{"formula": "V₂Rh₃", "sg": "Immm", "xc": "HISS", "DOS within ~0.2 eV of E_F [states/eV per atom]": 0.614}